Calculated properties

## PbBr₂ (P3̄m1, No. 164)
rVV10 results
density: 5.739 g/cc
average nearest-neighbor distance: 3.083 Å
lattice parameter along the a axis: 4.449 Å
c: 6.194 Å
min. NN distance for Pb: 3.083 Å
experiment: PbBr2 (Pnma): density = 6.66 g/cm³ (298 K)

## In₃Al₂P₅ (R3m, No. 160)
MACE-MPA-0 (machine-learned potential) results
cell volume per atom: 24.1 Å3/atom

## AsSbSeTe₂, 2D sheet, in-plane ε_xx = ε_yy = +6%
DFT (PBE) results
VBM depth below vacuum: 5.30 eV

## PbRu3O8 (Cmmm), -1.5% biaxial strain in the (001) plane, other dimensions held
DFT (PBE) results
density of states within about 0.4 eV of the Fermi energy: 0.590 states/eV per atom
E_strained − E_unstrained: 6.863 meV atom⁻¹
mean biaxial stress (tension positive): -6.251 GPa

## TiMo2SnS8 (C2/m)
SevenNet-0 (machine-learned potential) results
formation energy per atom: -0.75 eV atom⁻¹

## Re₂S₃Se, 2D sheet, keeping the W₂S₃Se lattice
r²SCAN+rVV10 results
remark: doubtful: the cells may differ in a second way, such as a distortion that only some of them made, so their differences needn't come from the stated change
workfunction: 4.78 eV

## Ge₃Si₃N₈ (P6̄, No. 174), +2% strain applied along the [0001] axis
DFT (PBEsol) results
harmonic mean of the directional hole effective masses: 1.224 mₑ
uniaxial stress (+ tensile, − compressive): 8.174 GPa

## GeTa₂C₂Sn (P3m1, No. 156)
SCAN results
remark: doubtful: it includes the strain energy of another functional's geometry
formation energy per atom: 0.39 eV atom⁻¹

## TiVMnCu (P4mm)
PET-OMat-S (machine-learned potential) results
remark: without LO-TO splitting
maximum zone-center phonon frequency (no LO-TO splitting): 316 cm-1

## Bi2Te2Se, sheet, +2% biaxial strain in its plane
PET-OMat-S (machine-learned potential) results
E_strained − E_unstrained: 4.863 meV atom⁻¹
avg. in-plane σ_2D (tension > 0): 1.135 N/m

## LaScAl₂O₆ (R32, No. 155)
DFT (PBE) results
cell volume per atom: 10.5 Å3/atom

## HfZrO₄ (I4̄m2, No. 119)
PET-OMat-S (machine-learned potential) results
elastic stiffness constant C44: 33.77 GPa
VRH Poisson's ratio: 0.369
speed of sound (longitudinal, polycrystalline): 6.205 km s⁻¹
polycrystalline shear wave velocity: 2.824 km s⁻¹
θ_D^el: 389.8 K